DFT results

HSE06-D3(BJ)//r²SCAN+rVV10 run on model SiOCH: methylated a-SiO2, 2.8 Si-CH3 nm⁻², 1.4 OH nm⁻², bis(ethylcyclopentadienyl)ruthenium adsorbed on a full inhibitor layer of butanoic acid (bound by nPrCOOH + OH* → C4H7O2* + H2O; 0.7 per nm²), 1.45 nm² cell (remark: not checked against measurements; one patch of a glass that a learned potential made; the slab may have a lower form) finished: energy change on adsorption of the intact molecule (negative if bound) = -0.77 eV